Calculations on ZnSc2SnN4 in I-4 with HSE06+BSE yield a refractive index at 589 nm with excitons of 2.594. With HSE06+BSE, we obtain for ScInN2 in Pmmn (under 2 GPa pressure) a refractive index at 589 nm with excitons of 2.982.